Calculated properties

[DFT-LDA] (110)-oriented Heusler LiNi2Sn surface, 4.2 Å thick film (remark: doubtful): N(E) within ~0.2 eV of E_F = 0.477 states/eV per atom
[r2SCAN+rVV10] NbWTe4 (Cm), two-dimensional structure, layer number N = 1: N(E) within ~0.2 eV of E_F = 0.575 states/eV per atom
[DFT (PBEsol)] CuCrSe2 (R3m), (11-20) surface, 7.4 Å film: N(E) within ~0.2 eV of E_F = 0.230 states/eV per atom, spin polarization P close to the Fermi level = 99.92 %, highest spin magnetic moment among all atomic sites = 2.920 μB
[PBE+D3(BJ)] SnCuO2 (P4mm), two-dimensional structure, layer count 2 (remark: doubtful): N(E) within ~0.2 eV of E_F = 0.307 states/eV per atom
[DFT-LDA] W2MoSi6 (Immm), (001) surface, 9.7 Å film: N(E) within ~0.2 eV of E_F = 0.513 states/eV per atom
[DFT-LDA] (010)-oriented Ti2SiGe surface (C2/m), 7.3 Å thick film: N(E) within ~0.2 eV of E_F = 0.884 states/eV per atom
[DFT (PBEsol)] (110)-oriented CoCuAl2 surface (P4/mmm), 6.1 Å thick film: N(E) within ~0.2 eV of E_F = 0.660 states/eV per atom
[DFT (PBEsol)] (010)-oriented Fe2Ni surface (Immm), 8.4 Å thick film: N(E) within ~0.2 eV of E_F = 0.993 states/eV per atom, spin polarization P close to the Fermi level = -59.15 %, highest spin magnetic moment among all atomic sites = 2.810 μB